Calculated properties

We ran r2SCAN+U on KNaNpO3 (space group P21/m) and found that its magnetic moment is 0.50 μB/atom.
We ran r2SCAN on KSrNpO4 (space group I4mm) and found that its magnetic moment is 0.29 μB/atom.
We ran r2SCAN+U on K2UWO6 (space group I4/mmm) and found that its magnetic moment is 0.00 μB/atom.
When FeRhPd2Pt2 (space group Pmc21) is calculated with r2SCAN, the magnetic moment is 0.82 μB/atom.
When CeIrSi (space group P213) is calculated with r2SCAN, the magnetic moment is 0.00 μB/atom.
When Li2UBr6 (space group C2/m) is calculated with r2SCAN+U, the magnetic moment is 0.22 μB/atom.
When Ni2AsSe3 (space group P-3m1) is calculated with r2SCAN+rVV10, the magnetic moment is 0.00 μB/atom.
When Magnéli phase V9O17 is calculated with r2SCAN+U, the magnetic moment is 0.42 μB/atom.
When Ba4LuRe2O12 (space group R-3m) is calculated with r2SCAN, the magnetic moment is 0.05 μB/atom.
When SrMn4F12 (space group Im-3m) is calculated with r2SCAN+U, the magnetic moment is 1.06 μB/atom.
We ran r2SCAN+rVV10 on Ba2ScAg3Sb4 (space group P-4m2) and found that its magnetic moment is 0.04 μB/atom.
When Ni15Ti4O24 (space group P-3m1) is calculated with r2SCAN+U, the magnetic moment is 0.37 μB/atom.
When Cu2Cr3NbS8 (space group P222_1) is calculated with r2SCAN, the magnetic moment is 0.00 μB/atom.
We ran r2SCAN on gadolinium aluminate (GdAlO3) (space group R-3c) and found that its magnetic moment is 0.00 μB/atom.
We ran r2SCAN on cerium carbodiimide (Ce2(CN2)3) (space group C2/m) and found that its magnetic moment is 0.18 μB/atom.
When V6InSi (space group Pm-3) is calculated with r2SCAN, the magnetic moment is 0.00 μB/atom.
When Sc10Sn3Te3 (space group P-62m) is calculated with r2SCAN, the magnetic moment is 0.21 μB/atom.
We ran r2SCAN on La21Mo8C12Bi7 (space group Fm-3m) and found that its magnetic moment is 0.00 μB/atom.
When ScMnB4 (space group P6/mmm) is calculated with r2SCAN, the magnetic moment is 0.43 μB/atom.
When MnRhAs2 (space group P-3m1) is calculated with r2SCAN, the magnetic moment is 1.05 μB/atom.
When HfVPt6 (space group P4/mmm) is calculated with r2SCAN, the magnetic moment is 0.20 μB/atom.
When La3YGe2 (space group Immm) is calculated with r2SCAN, the magnetic moment is 0.00 μB/atom.
When VPd3Au2 (space group C2/m) is calculated with r2SCAN, the magnetic moment is 0.00 μB/atom.
We ran r2SCAN on CsTlRu2O8 (space group C2/m) and found that its magnetic moment is 0.00 μB/atom.
When RbCu2MoBr8 (space group P-1) is calculated with r2SCAN+U+rVV10, the magnetic moment is 0.00 μB/atom.
We ran r2SCAN on Cs2ReClF6 (space group C2/m) and found that its magnetic moment is 0.20 μB/atom.
We ran r2SCAN+U on TlBa2LaCu2O7 (space group Pmm2) and found that its magnetic moment is 0.00 μB/atom.
We ran r2SCAN on Na3Cr3SnSe8 (space group R-3m) and found that its magnetic moment is 0.60 μB/atom.
We ran r2SCAN on YbAu3Al7 (space group R-3c) and found that its magnetic moment is 0.00 μB/atom.
We ran r2SCAN+rVV10 on Ta3VMoSe10 (space group R3m) and found that its magnetic moment is 0.21 μB/atom.
When La2ZnRhO6 (space group R-3) is calculated with r2SCAN, the magnetic moment is 0.10 μB/atom.
When Gd2Pd2O7 (space group Fd-3m) is calculated with r2SCAN, the magnetic moment is 0.00 μB/atom.